Crystal & Space group & Theory & Result \\
\hline
Pb2Mg2Ba & P4/nmm, tetragonal & DFT (r2SCAN) & solar absorptance α_s (flat surface) 46 %; negative of the ratio of the real to the imaginary part of the permittivity at 300 nm 0.64; reflectance at 300 nm 54 %; visible light transmittance of a film 10 nm thick 19 %; variation of reflectance R with polarisation at 300 nm 0 points \\
OsRuSc2 & Fm-3m, cubic & DFT (r2SCAN) & solar absorptance α_s (flat surface) 37 %; negative of the ratio of the real to the imaginary part of the permittivity at 633 nm 0.00; reflectance at 633 nm 31 %; visible light transmittance of a film 10 nm thick 36 %; variation of reflectance R with polarisation at 633 nm 0 points; median-to-maximum ratio of the plasma frequencies along the three principal axes 1 \\